{"formula": "amorphous SiO2 with 4.1 OH per nm²", "case": "MoF6 adsorbed on a full inhibitor layer of ethanol (bound by EtOH + OH* → C2H5O* + H2O; 3.4 per nm²), less one molecule per cell,, 1.45 nm² cell, gas at 10 Pa", "xc": "transition-state theory on optB88-vdW//r2SCAN+rVV10", "remark": "not checked against measurements; one patch of a glass that a learned potential made; the slab has a lower form; with estimated vibrations", "base-10 logarithm of the equilibrium fractional coverage of the intact adsorbate at 400 °C, without reactions": -9.0}
{"formula": "bare Ru(0001) surface", "case": "(cyclopentadienyl)trimethoxohafnium adsorbed on a full inhibitor layer of (dimethylamino)trimethylsilane (bound by SiMe3(NMe2) → SiC5H14N* + ½ H2; 1.9 per nm²), less one molecule per cell,, 1.57 nm² periodic slab, gas held at 10 Pa", "xc": "transition-state theory on r2SCAN+rVV10", "remark": "not checked against measurements; with estimated vibrations", "base-10 logarithm of the equilibrium fractional coverage of the intact adsorbate at 250 °C, without reactions": 0.0}
{"formula": "amorphous Si3N4 bearing 4.3 fluorine atoms and 4.3 NH groups per square nanometer", "case": "butanethiol adsorbed, 1.16 nm² periodic slab, gas held at 10 Pa", "xc": "transition-state theory on ωB97M-V//r2SCAN+rVV10", "remark": "not checked against measurements; one patch of a glass that a learned potential made; the slab has a lower form", "base-10 logarithm of the equilibrium fractional coverage of the intact adsorbate at 250 °C, without reactions": -6.0}